First-principles data

DFT (r2SCAN) run on H diffusion along the coincidence interface of Mo(110) with Si-terminated 3C-SiC(111), matched at 6:5 surface cells, rotated by 19.5°, SiC strained by 2.3% and 0.2% (remark: this method missed its lab check; an idealized interface) finished: migration barrier of the interstitial H (along [-111]) = 0.49 eV, migration barrier of the interstitial H (along [1-12]) = 0.49 eV
RPBE run on diffusion of H along the Cu(111)–Ti(0001) coincidence boundary, 4:3 coincidence cell, rotation angle 30°, Ti strained by -0.6% and -0.6% (remark: the same calculation in r2SCAN missed its lab check; an idealized interface; the defect probably lies lower away from the interface) finished: migration barrier of the interstitial H (along [-101]) = 0.35 eV, migration barrier of the interstitial H (along [1-21]) = 0.35 eV